Computed values

Q: What does DFT-PBEsol give for a neutral Zn vacancy in RbAgZnS2 [Cmme] (40-atom cell) (remark: doubtful: the moment doesn't fit the electron count, so bands are partly filled on this k-mesh)?
A: The net spin moment of the cell is 0.713 μB and the largest spin moment on one atom is 0.051 μB.